Calculated properties

Crystal & Symmetry & Method & Remark & Result \\
\hline
strontium manganese chromium nitride Sr3MnCrN4 & No. 5 & r2SCAN+rVV10 & - & largest atom-resolved magnetic moment 3.32 Bohr magnetons; net magnetization 0.00 T; energetic preference for ferromagnetism over the lowest-lying alternative ordering -26 meV per magnetic atom \\
Lu-Th-Pt compound LuThPt & No. 69 & r2SCAN & - & largest atom-resolved magnetic moment 0.08 Bohr magnetons; net magnetization 0.04 T; modulus of the electron spin polarization P(E_F) 10 %; energetic preference for ferromagnetism over the lowest-lying alternative ordering 27 meV per magnetic atom \\
sodium strontium gadolinium telluride NaSr2GdTe4 & No. 139 & r2SCAN & - & largest atom-resolved magnetic moment 7.03 Bohr magnetons; net magnetization 0.00 T; energetic preference for ferromagnetism over the lowest-lying alternative ordering -5 meV per magnetic atom \\
strontium iron ruthenium oxide Sr2FeRuO4 & No. 139 & r2SCAN & - & largest atom-resolved magnetic moment 3.25 Bohr magnetons; net magnetization 0.00 T; energetic preference for ferromagnetism over the lowest-lying alternative ordering -9 meV per magnetic atom \\
KTiTe2 & P-6m2 & r2SCAN & the magnetic order is undecided & largest atom-resolved magnetic moment 0.91 Bohr magnetons; net magnetization 0.00 T; energetic preference for ferromagnetism over the lowest-lying alternative ordering -1 meV per magnetic atom \\
thallium chromium niobium chloride Tl2CrNbCl6 & No. 12 & r2SCAN & - & largest atom-resolved magnetic moment 3.29 Bohr magnetons; net magnetization 0.00 T; energetic preference for ferromagnetism over the lowest-lying alternative ordering -235 meV per magnetic atom \\
lanthanum cobalt oxide La2Co2O5 & No. 46 & r2SCAN & - & largest atom-resolved magnetic moment 2.37 Bohr magnetons; net magnetization 0.00 T; energetic preference for ferromagnetism over the lowest-lying alternative ordering -87 meV per magnetic atom \\
cesium magnesium molybdenum phosphide Cs4Mg2MoP4 & No. 111 & r2SCAN & - & largest atom-resolved magnetic moment 1.05 Bohr magnetons; net magnetization 0.00 T; energetic preference for ferromagnetism over the lowest-lying alternative ordering -24.6 meV per magnetic atom \\
rubidium calcium chromium fluoride Rb2CaCrF6 & No. 109 & r2SCAN+U & - & largest atom-resolved magnetic moment 3.11 Bohr magnetons; net magnetization 0.28 T; energetic preference for ferromagnetism over the lowest-lying alternative ordering 7.8 meV per magnetic atom \\
KNd2NiO5 & P21/c & r2SCAN+U & 4f moments left out; the magnetic order is undecided & largest atom-resolved magnetic moment 0.85 Bohr magnetons; net magnetization 0.09 T; energetic preference for ferromagnetism over the lowest-lying alternative ordering -0.1 meV per magnetic atom \\
potassium technetium oxide KTcO3 & No. 221 & r2SCAN & - & largest atom-resolved magnetic moment 0.70 Bohr magnetons; net magnetization 0.00 T; modulus of the electron spin polarization P(E_F) 0.0 %; energetic preference for ferromagnetism over the lowest-lying alternative ordering -33 meV per magnetic atom \\
thallium bismuth copper oxide TlBiCu2O4 & No. 44 & r2SCAN+rVV10 & - & largest atom-resolved magnetic moment 0.55 Bohr magnetons; net magnetization 0.00 T; energetic preference for ferromagnetism over the lowest-lying alternative ordering -71 meV per magnetic atom \\
lithium manganese nitride Li3Mn5N4 & No. 8 & r2SCAN & - & largest atom-resolved magnetic moment 3.21 Bohr magnetons; net magnetization 0.00 T; modulus of the electron spin polarization P(E_F) 0.0 % \\
TiFeAs & Pnma & r2SCAN+rVV10 & - & largest atom-resolved magnetic moment 2.46 Bohr magnetons; net magnetization 0.00 T; modulus of the electron spin polarization P(E_F) 0.0 %; energetic preference for ferromagnetism over the lowest-lying alternative ordering -43 meV per magnetic atom \\
gadolinium iridium boride Gd3Ir7B2 & No. 166 & r2SCAN & - & largest atom-resolved magnetic moment 7.11 Bohr magnetons; net magnetization 1.31 T; modulus of the electron spin polarization P(E_F) 2 %; energetic preference for ferromagnetism over the lowest-lying alternative ordering 11 meV per magnetic atom \\
platinum chromium oxide PtCrO4 & No. 10 & r2SCAN & - & largest atom-resolved magnetic moment 1.94 Bohr magnetons; net magnetization 0.38 T; modulus of the electron spin polarization P(E_F) 100 %; energetic preference for ferromagnetism over the lowest-lying alternative ordering 14 meV per magnetic atom \\